As measured, Ba3NBi (P63/mmc) has a = 7.611, c = 6.679 Å (2H, BaNiO3 type).
Q: What does PBE give for hexagonal antiperovskite Ba₃NBi?
A: The density is 6.048 g/cm³, the mean distance to the nearest neighbour is 2.928 Å, the lattice constant a is 7.726 Å, the lattice constant c is 6.745 Å and the mean distance from Bi to its 12 nearest neighbours is 3.990 Å.

Q: What does LDA give for a neutral As-on-Al antisite (site 2 of 2) in Ga₂AlAs₃ in P1, triclinic (24-atom cell, from the pure elements) (remark: doubtful)?
A: The formation energy is 2.4 eV.

Task: estimate the PBE+D3(BJ) result for a neutral In-on-Ga antisite (site 1 of 3) in InGa3Se4 in P3m1 (32-atom cell).
Answer: calculated widest gap near the Fermi level 0.582 eV and calculated gap between filled and empty levels 0.582 eV

Task: estimate the HSE06+D3(BJ) result for a neutral interstitial Cu atom in Cs₂SiF₆ in Fm3̄m, cubic (36-atom cell) (remark: doubtful).
Answer: calculated widest gap near the Fermi level 1.926 eV